r2SCAN+SOC gives p-type carriers in SrMg2P2 (P-3m1, no. 164) a Seebeck coefficient at 900 K (doping 1e+18 per cm³) of 721 μV/K, a Seebeck coefficient at 900 K (doping 1e+19 per cm³) of 523 μV/K, a Seebeck coefficient at 900 K (doping 1e+20 per cm³) of 327 μV/K and a Seebeck coefficient at 900 K (doping 1e+21 per cm³) of 148 μV/K. r2SCAN+rVV10 predicts that Mg3ZnSe4 (P-43m) (at 300 K) has a frequency below which heat is carried (50%) of 47 cm-1 and a frequency below which heat is carried (90%) of 99 cm-1. r2SCAN+rVV10 predicts that TeO2 (tellurium dioxide) (C2/c, no. 15) has a mean phonon frequency (Te) of 177 cm-1 and a mean phonon frequency (O) of 436 cm-1. r2SCAN+rVV10 gives Ti(H2PO4)(PO4) (P21/c) a vibrational free energy (50 K) of 128 meV/atom, a vibrational free energy (100 K) of 127 meV/atom, a vibrational free energy (200 K) of 120 meV/atom, a vibrational free energy (298 K) of 108 meV/atom, a vibrational free energy (600 K) of 43 meV/atom and a vibrational free energy (1000 K) of -91 meV/atom. r2SCAN gives ZnIrSbO6 (P4_2nm, no. 102) (at a temperature of 300 K) a lattice thermal conductivity within one 100 nm grain (a) of 9.4 W/(m K), a lattice thermal conductivity within one 100 nm grain (b) of 9.4 W/(m K) and a lattice thermal conductivity within one 100 nm grain (c) of 10 W/(m K). r2SCAN+rVV10 predicts that ZnSnAs2 (zinc tin arsenide) (P-4m2, no. 115) (remark: without LO-TO splitting) has a highest zone-center phonon of 238 cm-1. r2SCAN predicts that Ba3NbO6 (P1) has a nearest neighbours (Nb–O) of 1.90 Å and a nearest neighbours (Ba–O) of 2.57 Å. HSE06+SOC predicts that CB electrons in Zn(N3)2 (zinc azide) (C2, no. 5) has a Seebeck coefficient at 600 K (doping 1e+18 per cm³) of -682 μV/K, a Seebeck coefficient at 600 K (doping 1e+19 per cm³) of -484 μV/K, a Seebeck coefficient at 600 K (doping 1e+20 per cm³) of -286 μV/K and a Seebeck coefficient at 600 K (doping 1e+21 per cm³) of -93 μV/K. r2SCAN gives strontianite (strontium carbonate) (Pnma, no. 62) a highest phonon frequency of 1568 cm-1, a highest longitudinal phonon frequency at gamma of 1568 cm-1, a mean phonon frequency of 525 cm-1, a Debye temperature of the mean phonon frequency of 1007 K, a widest phonon gap of 391 cm-1 and a zero point energy of 97.6 meV/atom. HSE06+SOC gives p-type carriers in MgIn2SnO6 (R3, no. 146) a Seebeck coefficient at 300 K (doping 1e+18 per cm³) of 753 μV/K, a Seebeck coefficient at 300 K (doping 1e+19 per cm³) of 554 μV/K, a Seebeck coefficient at 300 K (doping 1e+20 per cm³) of 357 μV/K and a Seebeck coefficient at 300 K (doping 1e+21 per cm³) of 165 μV/K. r2SCAN predicts that HgAl2S4 (I-4) (remark: without LO-TO splitting) has a highest zone-center phonon of 452 cm-1. r2SCAN gives pyrite-type zinc diselenide (at a temperature of 300 K) a lattice thermal conductivity of 1.4 W/(m K), an isotopically pure lattice thermal conductivity of 1.4 W/(m K), a lattice thermal conductivity in 100 nm grains of 1.1 W/(m K), a lattice thermal diffusivity of 0.75 mm²/s, an isochoric heat capacity of 1.90 MJ/(m³ K) and a heat capacity weighted anharmonic linewidth percent of frequency of 5.7.